Calculated properties

r2SCAN+rVV10//rev-vdW-DF2 run on elementary step HCHO* + * → CH₂* + O* on Al₃Ta(110) with Al termination (remark: not checked against measurements) finished: reaction energy at infinite separation of the adsorbed species = -1.48 eV
r2SCAN meta-GGA run on L10 titanium monoaluminide finished: unit-cell edge length a = 2.812 Å, cell parameter along the c axis = 4.063 Å; vs experiment: TiAl (tetragonal P4/mmm): a = 2.826, c = 4.074 Å (phase in multiphase Dy-doped Ti-Al alloy, XRD Rietveld refinement)
rev-vdW-DF2//r2SCAN+rVV10 run on pristine W(110), reaction Hf(OiPr)4 → C12H27HfO4* + H* (by C-H scission; Hf(OiPr)4 = tetraisopropoxohafnium) at a full inhibitor layer of butanethiol (bound by BuSH → C4H9* + S* + ½ H2; 2.7 per nm²), less one molecule per cell,, 1.48 nm² surface unit cell (remark: not checked against measurements; a higher saddle may lie on the way; an unconfirmed saddle; the inhibitors move aside, over an unknown barrier) finished: transition-state energy relative to the separated reactants = -0.55 eV, Ea from the adsorbed state = 1.17 eV, TS energy on the inhibited surface relative to that on the uninhibited surface, each at its best site = 2.22 eV
r2SCAN meta-GGA run on H_i defect in amorphous In-Ga-Zn oxide, cation ratio In:Ga:Zn = 4:2:3, q = +1, hydroxyl site: O coordinated by Ga (2.11 Å), In (2.18 Å), In (2.51 Å), next O 1.6 Å away from H (remark: a learned potential made the glass; this method's wavenumbers just missed their lab check) finished: harmonic wavenumber of the O–H stretching mode = 2868 1/cm, r(O–H) = 1.008 Å, QB(H) = 0.62 e
ωB97M-V//r2SCAN+rVV10 run on TaCl5 adsorbed on β-Si3N4(0001) with 6.0 OH and 6.0 NH per nm², coverage 0.67 per nm², intact (remark: not checked against measurements; the surface is metastable, as it has a lower form; a bond of the surface opens) finished: adsorption energy, negative when adsorption is favourable = -1.60 eV
DD-PBE0 on r2SCAN+rVV10 geometries run on anatase TiO₂:Ge (7 Ge_Ti per 8 f.u.), one SQS supercell relaxed to zero stress, P4̄2m symmetry (remark: not checked against measurements) finished: theoretical VBM–CBM gap = 5.39 eV
DFT (PBEsol) run on polar orthorhombic (Pca21) Hf0.5Zr0.5O2 with Te on 12.5% of the cation sites, stress-free, one quasi-random Hf14Zr14Te4O64 cell, uniform polarization reversal with the polar and spacer layers swapping roles (remark: not checked against measurements; another path to the same state is lower) finished: ferroelectric switching barrier = 100.8 meV per formula unit
HSE06 on r2SCAN+rVV10 geometries run on perovskite-phase BaTiO₃ with 2 niobium substituted for titanium and 1 barium vacancy for every 8 formula units, lowest-energy config. found, stress = 0, SG Cm (remark: not checked against measurements) finished: theoretical VBM–CBM gap = 3.32 eV